First-principles data

InGaZnO<sub>4</sub> in the amorphous state, O atom (bonded to 1 In and 2 Ga; to 2 In and 2 Ga without the defect; 2.21 Å from the defect) at an O vacancy (charge +2; the missing O was bonded to 1 In and 2 Ga; nearest metals Ga at 1.9 Å, Ga at 2.2 Å, In at 2.3 Å, Zn at 2.8 Å and Zn at 2.9 Å) / r2SCAN (remark: not checked against measurements; a learned potential made the glass; without the cell's charged background, about 0.2 eV higher per unit of positive charge; with the core hole its sign may differ) / initial-state O 1s binding-energy shift (relative to its element's mean in the defect-free film) 0.80 eV / initial-state O 1s binding-energy shift (relative to the same atom without the defect) 0.82 eV